Computed values

Crystal & Space group & Functional & Calculated blueshift of the absorption onset from the bandgap [eV] & Threshold energy for direct absorption of 10 per micrometer [eV] & Direct absorption coefficient at 589 nm [per μm] & Photovoltaic efficiency limit of a 0.5 μm film from direct optical transitions [%] \\
\hline
rhombohedral FrAmCl$_{6}$ & R$\bar{3}$m & r2SCAN+rVV10 shifted to the HSE06 gap & 0.33 & 2.07 & 13 & 21.7 \\